Computed values

Task: estimate the optB86b-vdW result for MnNi₅Ga₄ (space group P4/mmm).
Answer: magnetic moment per atom 0.41 μB per atom

Q: What does BEEF-vdW give for MnFe₉CoPt (space group P4mm)?
A: The magnetic moment per atom is 2.38 μB per atom.

Q: What does DFT (LDA) give for Tl₄MnSnF₁₂ (space group R3̄m) (at 4 GPa)?
A: The magnetic moment per atom is 0.17 μB per atom.

Q: What does DFT (LDA) give for NpSn3 (space group P4/mmm)?
A: The magnetic moment per atom is 0.00 μB per atom.

Q: What does BEEF-vdW give for VCrFe₄ (space group F4̄3m) (remark: doubtful)?
A: The magnetic moment per atom is 1.48 μB per atom.

Q: What does DFT-HSE06 give for V₄Rh₄As₃P (space group Pm) (in the Nb₄Rh₄As₃P lattice)?
A: The magnetic moment per atom is 0.76 μB per atom.

Q: What does DFT-HSE06 give for ZrNi₇ (space group P6̄m2) (remark: doubtful: the cell isn't fully relaxed)?
A: The magnetic moment per atom is 0.43 μB per atom.

Q: What does WC give for CoPd₂ (space group Cmcm) (AFM ↑↑↓↓)?
A: The magnetic moment per atom is 0.00 μB per atom.

Q: What does DFT-r2SCAN give for FeNi₅ (space group Cmmm) (under uniaxial strain of +3% in the [001] direction)?
A: The magnetic moment per atom is 1.08 μB per atom.

Task: estimate the rSCAN result for MnAuPd (space group I4mm) (remark: not the ground state).
Answer: magnetic moment per atom 1.42 μB per atom

Q: What does DFT-r2SCAN give for Co₄Ni₄N (space group I4/mmm) (under uniaxial strain of +3.6% in the [001] direction)?
A: The magnetic moment per atom is 1.05 μB per atom.

Task: estimate the optB88-vdW result for Ti₃Cu (space group Pm3̄m) (in the Zr₃Cu lattice).
Answer: magnetic moment per atom 0.00 μB per atom

Task: estimate the DFT-PBEsol result for CrMnGe (space group P6₃/mmc) (remark: doubtful).
Answer: magnetic moment per atom 0.28 μB per atom

Q: What does DFT-PBEsol give for D019 WCo3 (space group P63/mmc) (+1.6% biaxial strain in the (10-10) plane)?
A: The magnetic moment per atom is 0.21 μB per atom.

Task: estimate the DFT-r2SCAN result for MnBPb (space group P21/m) (spins parallel).
Answer: magnetic moment per atom 1.25 μB per atom

Q: What does BEEF-vdW give for Fe2Pt2Ni3 (space group Cmmm)?
A: The magnetic moment per atom is 1.14 μB per atom.